At the HSE06 with spin-orbit coupling where it matters, over all directions level, brownmillerite Ba₂In₂O₅ shows an electron effective mass of 0.29 m_e.
At the Boltzmann equation in r2SCAN+rVV10 level, Ag2ZnSnS4 in I-42m shows a relative coherence contribution to the lattice thermal conductivity at 300 K (dispersion-corrected r2SCAN) of 11.91 %, a max/min LTC anisotropy at 300 K (DFT-r2SCAN + BTE) of 2.12, a r2SCAN BTE phonon thermal conductivity κph in the direction of poorest heat conduction at 300 K of 0.66 W/m·K, a mean relative phonon linewidth at 300 K (dispersion-corrected r2SCAN) of 4.7 % and a lattice thermal conductivity (κxx + κyy + κzz)/3 at 300 K (r2SCAN, BTE) of 1.16 W/m·K.
According to r2SCAN+rVV10, HfZr₂Se₆ in P3̄m1 has a mass per unit volume of 6.04 g/cm3, a ΔE vs. competing phases of 1 meV atom⁻¹ and a cohesive energy per atom of 5.43 eV atom⁻¹.
At the isotropic Eliashberg theory in PBEsol level, Mo7Tc in P4/mmm shows a superconducting transition temperature from isotropic Eliashberg theory of 10.1 K.
At the r2SCAN+rVV10 level, the (401̄) surface of Sb₂TeSe₂ in C2/m (remark: perhaps lowered by a distortion) shows a surface energy σ of 0.29 J/m².
At the a model fitted to full electron-phonon transport (PBEsol, on bands fitted to HSE06's) level, Rb₅TbO₄ in Pmmn shows an optimized power factor S²σ for electron doping (directional mean, model calibrated on full matrix elements) of 1.4 μW/(cm K²).
At the r2SCAN+rVV10 level, the (110) surface of HgCd₃Te₄ in P4̄3m shows a surface energy σ of 0.34 J/m².
At the strained cells' stresses (r2SCAN) level, MgB₄ in Pnma (temperature: 900, bands: hse06, carriers: electrons, doping: 19) shows a longitudinal elastic constant supplied to AMSET of 324 GPa.
At the DFT-HSE06 level, Na2MgSnS4 in C2 shows a calculated electronic band gap of 3.04 eV.
At the r2SCAN, with independent particles level, MnGa2 in P4/mmm shows a film k at 248 nm of 2.90 and a Re(ñ) of the film at 248 nm of 2.21.
At the r2SCAN+rVV10 level, delafossite LuAgO₂ shows a volume per atom of 15.4 Å^3/atom.
At the Meep, on r2SCAN+U with the gap of HSE06 level, MnSn₂O₆ in Pbcn (gap: HSE06, wavelength: 193, period: 100, width: 30, height: 150) shows a wire-grid extinction ratio (ER) at λ = 193 nm of 28.6 dB and a 193 nm transmittance as a wire-grid polarizer of 29 %.